Simulation summary

| Compound | Case | Method | Remark | ΔS_rxn at 298 K and 1 bar [J/(mol K)] | ΔZPVE from reactants to products [kJ mol⁻¹] |
|---|---|---|---|---|---|
| the gas-phase reaction MoO2Br2 + cyclo[OSiH2OSiH2OSiH2OSiH2] → MoO2(OSiH2OSiH2OSiH2OSiH2Br)Br | second reactant: a molecular model of a siloxane ring of four Si; surface modeled: silica | ωB97X-D3(BJ) | - | -186.9 | 3.7 |
| gas-phase reaction HfCpCl3 + cyclo[CH2SiH2CH2SiH2] → Hf(CH2SiH2CH2SiH2(cyclo[CHCHCHCHCH]))Cl3 | second reactant: a molecular model of a carbosilane ring of two Si; surface modeled: a low-k organosilicate | ωB97X-D3(BJ) | the new group bends back onto the metal, which a surface may not allow | -173.5 | 2.3 |
| addition MoO2Cl2(g) + BCl3(g) → MoO(BCl2O)Cl3(g) | - | ωB97X-D3(BJ) | - | -166.8 | 4.9 |
| the gas-phase protolysis Zn(C2H5)2 + N2H4 → Zn(NH2NH)(C2H5) + C2H6 | - | ωB97X-D3(BJ) | - | -3.1 | -1.7 |
| gas-phase silylation Ir(MeCp)(cod) + SiH4 → Ir(SiH3)(cod) + MeCpH | MeCpH: 1-methylcyclopentadiene, cod: 1,5-cyclooctadiene | ωB97X-D3(BJ) | - | 64.3 | 2.4 |
| gas-phase oxidative addition Ir(MeCp) + CH3CH2I → Ir(C2H5)(MeCp)I | - | ωB97X-D3(BJ) | - | -190.5 | 6.2 |
| gas-phase reaction HfCpCl3 + Si(OCH3)(OSiH3)3 → Hf(OSi(OSiH3)3)Cl3 + cyclo[CH(CH3)CHCHCHCH] | second reactant: a molecular model of a methoxy group; surface modeled: silica | ωB97X-D3(BJ) | - | -30.7 | -1.8 |
| addition WOF4(g) + NH3(g) → W(NH2)(OH)F4(g) | - | ωB97X-D3(BJ) | - | -143.7 | 7.3 |